[DFT (LDA)] monoclinic YScTa2O8 (P2), neutral tantalum vacancy defect (site 2 of 2), 24 atoms per supercell: mean outward shift of the defect site's first shell of neighbours = 0.322 Å, largest shift of a host atom = 0.547 Å
[DFT (PBEsol)] rhombohedral MgZnO2 (R-3m), neutral magnesium antisite on the zinc site, 64 atoms per supercell: mean outward shift of the defect site's first shell of neighbours = -0.019 Å, largest shift of a host atom = 0.020 Å
[DFT (r2SCAN)] hexagonal NaPt3B (P6/mmm), neutral boron vacancy defect, 30 atoms per supercell: mean outward shift of the defect site's first shell of neighbours = -0.041 Å, largest shift of a host atom = 0.116 Å
[DFT (PBEsol)] tetragonal BaSrSi4 (I-4m2), neutral strontium vacancy defect, 30 atoms per supercell: mean outward shift of the defect site's first shell of neighbours = -0.016 Å, largest shift of a host atom = 0.052 Å
[DFT (r2SCAN)] monoclinic MgZn4O5 (Cm), neutral zinc vacancy defect (site 3 of 4), 30 atoms per supercell: mean outward shift of the defect site's first shell of neighbours = 0.209 Å, largest shift of a host atom = 0.225 Å
[PBE+D3(BJ)] trigonal HfAsI (P3m1), neutral iodine vacancy defect, -1% biaxial strain in the (0001) plane of the ordered structure, 27-atom supercell: mean outward shift of the defect site's first shell of neighbours = 0.058 Å, largest shift of a host atom = 0.059 Å
[DFT (r2SCAN)] Al2PAs (P3m1), neutral As vacancy (site 2 of 3), 48-atom cell: mean outward shift of the defect site's first shell of neighbours = -0.197 Å, largest shift of a host atom = 0.404 Å
[DFT (PBE)] GaN, neutral gallium vacancy defect, 36 atoms per supercell: mean outward shift of the defect site's first shell of neighbours = 0.203 Å, largest shift of a host atom = 0.219 Å
[DFT (r2SCAN)] trigonal ThRhAl (P31m), neutral thorium vacancy defect, 27 atoms per supercell: mean outward shift of the defect site's first shell of neighbours = -0.016 Å, largest shift of a host atom = 0.160 Å
[DFT (PBEsol)] monoclinic ZrTiO4 (P2/c), neutral zirconium vacancy defect, 36 atoms per supercell: mean outward shift of the defect site's first shell of neighbours = 0.311 Å, largest shift of a host atom = 1.340 Å
[DFT (r2SCAN)] monoclinic Cd5S3Se2 (Cm), neutral cadmium antisite on the selenium site (site 1 of 2), 30 atoms per supercell: mean outward shift of the defect site's first shell of neighbours = 0.136 Å, largest shift of a host atom = 0.397 Å
[DFT (PBEsol)] MnPtSb (F-43m), neutral Sb-on-Pt antisite, 24-atom cell: mean outward shift of the defect site's first shell of neighbours = 0.190 Å, largest shift of a host atom = 0.253 Å
[DFT (PBE)] TaNbCN (R3m), neutral Ta-on-Nb antisite, 28-atom cell: mean outward shift of the defect site's first shell of neighbours = -0.021 Å, largest shift of a host atom = 0.025 Å
[DFT (PBEsol)] rhombohedral ScNbC2 (R-3m), neutral niobium vacancy defect, 28 atoms per supercell: mean outward shift of the defect site's first shell of neighbours = 0.107 Å, largest shift of a host atom = 0.117 Å
[DFT (PBE)] rhombohedral Al5N2PAs2 (R3m), neutral aluminum vacancy defect (site 5 of 5), 30 atoms per supercell: mean outward shift of the defect site's first shell of neighbours = -0.316 Å, largest shift of a host atom = 0.337 Å
[DFT (PBEsol)] hexagonal WMoRu6 (P-6m2), neutral ruthenium vacancy defect (site 1 of 2), 24 atoms per supercell: mean outward shift of the defect site's first shell of neighbours = -0.012 Å, largest shift of a host atom = 0.041 Å
[DFT (PBE)] HfZr (P-6m2), neutral Hf-on-Zr antisite, 36-atom cell: mean outward shift of the defect site's first shell of neighbours = -0.009 Å, largest shift of a host atom = 0.010 Å
[DFT (PBE)] TiHfCN (P4/mmm), neutral N vacancy, under +0.5% of biaxial strain in the (001) plane (on the ordered crystal's own axes), 32-atom cell: mean outward shift of the defect site's first shell of neighbours = 0.074 Å, largest shift of a host atom = 0.115 Å
[DFT (PBEsol)] monoclinic Pb4SnSe4Te (Cm), neutral tellurium antisite on the selenium site (site 3 of 4), 30 atoms per supercell: mean outward shift of the defect site's first shell of neighbours = 0.101 Å, largest shift of a host atom = 0.104 Å
[DFT (PBE)] orthorhombic HfTiO4 (Pmn21), neutral hafnium vacancy defect, 24 atoms per supercell: mean outward shift of the defect site's first shell of neighbours = 0.344 Å, largest shift of a host atom = 0.902 Å
[DFT (PBEsol)] spinel LiTi2S4, neutral sulfur antisite on the lithium site, 28 atoms per supercell: mean outward shift of the defect site's first shell of neighbours = 0.069 Å, largest shift of a host atom = 0.262 Å
[DFT (PBEsol)] Ga3B4As7 (Cm), neutral Ga vacancy (site 1 of 3), 42-atom cell: mean outward shift of the defect site's first shell of neighbours = -0.356 Å, largest shift of a host atom = 0.434 Å
[DFT (PBEsol)] trigonal MgCdZn2O4 (P3m1), neutral oxygen vacancy defect (next to 1 Mg and 3 Zn), 32 atoms per supercell: mean outward shift of the defect site's first shell of neighbours = -0.076 Å, largest shift of a host atom = 0.098 Å
[DFT (PBEsol)] cubic GaAl3N4 (P-43m), neutral gallium vacancy defect, 32 atoms per supercell: mean outward shift of the defect site's first shell of neighbours = 0.162 Å, largest shift of a host atom = 0.162 Å